hexagonal gallium nitride, $\mathrm{V_{N}}$-$\mathrm{In_{Ga}}$ complex, charge 0, spin 1/2, about Cs symmetry, nucleus: Ga with 3 N at 1.95 Å, with the most spin
functional: HSE06
nuclear quadrupole coupling constant (NQCC) of gallium-69: 24.6 MHz
asymmetry parameter of the electric-field-gradient (EFG) tensor: 0.54
∫(ρ↑ − ρ↓) dV over the atom's Voronoi cell: 0.243 electrons
s-orbital spin population in the atom's PAW sphere: 0.064 electrons
integrated p spin density inside the atomic PAW sphere: 0.088 electrons
d-orbital spin population in the atom's PAW sphere: 0.006 electrons